compound & symmetry & functional & remark & result \\
\hline
cubic AuRhNb₆ & Pm3̄, #200 & DFT (LDA) & - & mean atomic volume 16.6 A^3/atom \\
monoclinic ordered Sn₀.₂Ge₀.₈ & C2/m, #12 & HSEsol & doubtful & calculated bandgap energy 0.26 eV \\
YAg5 & F-43m & HISS & - & mean atomic volume 19.9 A^3/atom \\
tetragonal KRb₂CsH₄ & P4/mmm, #123 & N12 & - & softest optical mode frequency at q = 0 (negative if unstable) 34.41 cm^-1 \\